DFT results

Within AM05, Ti3Co2Cu2 in I4/mmm (at 3 GPa) is found to have an electronic density of states near the Fermi level (within about 0.2 eV) of 0.875 states/eV per atom, a spin polarisation near the Fermi level of -25.21 % and a largest local magnetic moment (spin contribution) of 0.290 μ_B.
rhombohedral YNiCuZn in #160 was studied in optB88-vdW, where its calculated electronic band gap equals 0.00 eV.
Within r2SCAN meta-GGA, trigonal VSiC2 in #156 is found to have a length of lattice vector a of 3.113 Å, a c-axis lattice parameter of 15.59 Å, a density of 3.925 g/cm3, a mean nearest-neighbor separation of 1.901 Å, a smallest first-neighbour distance of vanadium of 1.906 Å and a maximum first-shell bond length around vanadium of 2.038 Å.
Within MACE-MPA-0 (machine-learned potential), CdZn7Te8 in P3m1 is found to have a GH of 19.43 GPa, an isotropic Young's modulus in the Voigt–Reuss–Hill (VRH) scheme of 50.94 GPa, a C11 of 72.53 GPa, a C12 of 35.48 GPa, a C13 of 25.57 GPa and a C33 of 86.16 GPa.
monoclinic ordered Mg0.25Hg0.75Se in #7 (-1% uniaxial strain along [001]) was studied in GGA-PBEsol, where its atomic volume equals 28.2 A^3/atom.
trigonal Ca2CdO3 in #164 (on the lattice of Ca2MgO3) was studied in mBEEF, where its conduction-band effective mass equals 0.48 m₀.
Within rev-vdW-DF2, hexagonal Re3Se2Te4 in #187 (on the lattice of W3Se2Te4) is found to have an electronic density of states near the Fermi level (within about 0.2 eV) of 0.969 states/eV per atom.
orthorhombic Ba3SrAu2O in #65 was studied in r2SCAN meta-GGA (remark: doubtful: it includes the strain energy of another functional's geometry), where its ΔE vs. Immm order equals 45.26 meV per atom.